Simulation summary

## AgIn3P2Se2 (space group P-4m2, #115)
r2SCAN+rVV10 results
formation energy: -0.42 eV/atom

## perovskite TmGaO3
HSEsol results
formation energy: -3.00 eV/atom

## Fe3NiP2 (space group Pmm2, #25)
DFT-r2SCAN results
formation energy: -0.36 eV/atom

## FePt8 (space group P-1, #2)
DFT-r2SCAN results
formation energy: -0.13 eV/atom

## Ti3Ni2In (space group P4/mmm)
DFT-r2SCAN results
formation energy: -0.33 eV/atom

## Pd6Ag3Sb (space group C2/m)
DFT-r2SCAN results
formation energy: -0.21 eV/atom

## ZrMn6Sn6 (space group P6/mmm)
DFT-r2SCAN results
formation energy: -0.14 eV/atom

## Sr6ScAl(BO3)6 (space group R-3)
DFT-r2SCAN results
formation energy: -3.14 eV/atom

## 2H-CuAlO2
DFT-HSE06 results
formation energy: -2.19 eV/atom

## Ge4Se9 (space group Pca21, #29)
r2SCAN+D4 results
formation energy: -0.28 eV/atom

## NbSiO4 (space group Pmmn, #59)
DFT-HSE06 results
formation energy: -2.69 eV/atom

## TmMgSn (space group I4/mmm, #139)
DFT-r2SCAN results
formation energy: -0.62 eV/atom